{"compound": "otherwise H-covered Si(110)", "system": "band of the Si-H stretch of SiH2 bonded to Cl and Ge (2 modes per cell) at the reacting site before the step SiH2Cl* → SiH* + HCl(g) (at two bonded surface atoms (Ge-SiH2Cl and Ge-H)), 1.3 nm² cell", "method": "DFT-PBEsol", "harmonic wavenumber (intensity-weighted mean) [cm-1]": 2150}